Simulation summary

tetragonal Au4FePdSb (space group P4/mmm, #123) | optPBE-vdW (remark: not the ground state) | density of states within about 0.4 eV of the Fermi level 0.766 states/eV per atom | largest spin moment on one atom 3.101 μB
cubic NiPV6 (space group Pm-3, #200) | r²SCAN | density of states within about 0.4 eV of the Fermi level 1.003 states/eV per atom | spin polarisation near the Fermi level 5.37 % | largest spin moment on one atom 0.452 μB
monoclinic Mg4Pd7PtZr4 (space group Cm, #8) | r²SCAN | density of states within about 0.4 eV of the Fermi level 0.584 states/eV per atom
VBr3 (space group C2/m), no spin | rVV10 | density of states within about 0.4 eV of the Fermi level 0.874 states/eV per atom | energy relative to the ferromagnetic start 486.2 meV per V atom